AlN (P63mc) with Pb on 2.78% of the Al sites (1.3×10²¹ cm⁻³), periodic array of neutral dopants, at the undoped r2SCAN lattice, no spin-orbit coupling by LAK on r²SCAN geometries (remark: not checked against measurements) → theoretical mean energy of the minority-spin Pb s level in the gap (above the valence band edge) 3.76 eV, theoretical bottom of the minority-spin Pb s level in the gap (above the valence band edge) 3.59 eV, theoretical top of the minority-spin Pb s level in the gap (above the valence band edge) 3.85 eV, filling of the minority-spin Pb s level in the gap 0.0 %, share on Pb of the minority-spin Pb s level in the gap 36 %